## CsKLaBiS4 [P2/m], keeping the CsKLaBiSe4 lattice
HSE06 results
mean distance to the nearest neighbour: 3.097 Å
mean distance from the S site to its 3 nearest neighbours: 2.948 Å

## Sr2CdPBi [P2_1/m], keeping the Sr2ZnPBi lattice
r2SCAN results
mean distance to the nearest neighbour: 2.706 Å
mean distance from the Cd site to its first shell of neighbours: 2.421 Å

## NdOI [P4/nmm], on the lattice of NdOAt
rVV10 results
mean distance to the nearest neighbour: 2.739 Å
mean distance from the I site to its 17 nearest neighbours: 3.950 Å

## Ni5Au2Sb [I4/mmm], on the lattice of Ni5Mn2Sb
r2SCAN results
mean distance to the nearest neighbour: 2.534 Å
mean distance from the Au site to its 12 nearest neighbours: 2.631 Å

## In4SnS4 [Pa-3], keeping the In4SnSe4 lattice
HSE06 results
mean distance to the nearest neighbour: 2.562 Å
mean distance from the S site to its 3 nearest neighbours: 2.545 Å

## Ta3HfO8 [I-42m], keeping the Ta3TiO8 lattice
r2SCAN results
mean distance to the nearest neighbour: 2.169 Å
mean distance from the Hf site to its 8 nearest neighbours: 2.201 Å

## Ba2Fe3O5 [Cmmm], keeping the Ba2Cu3O5 lattice
PBEsol results
mean distance to the nearest neighbour: 2.076 Å
mean distance from the Fe site to its 4 nearest neighbours: 1.950 Å

## AgTlCoCl4 [I-4], 120° spin-spiral state
PBEsol results
mean distance to the nearest neighbour: 2.395 Å